{"compound": "SiO₂(101) (α-cristobalite, single SiOH: 4.9 nm⁻²)", "system": "C atom (in C8H19N2OW; bonded to 3 H and C; one of 6 alike) of the adsorbed product of the step O-W(NtBu)2(NMe2)* + H2O → O-W(NtBu)2(OH)* + HNMe2 (earlier: W(NtBu)2(NMe2)2 binds at O-H and loses NMe2 as HNMe2), at a coverage of 0.61/nm²", "method": "PBEsol ΔSCF on r2SCAN+rVV10 geometries", "remark": "not checked against measurements; the product may have lower forms", "core-level C 1s binding-energy shift (relative to C bonded to 3 H and C in gaseous W(NtBu)2(NMe2)2) [eV]": 0.04}